First-principles data

r²SCAN run on Zr3Y2CN4 (R3m, no. 160) finished: atomic volume = 13.2 A^3/atom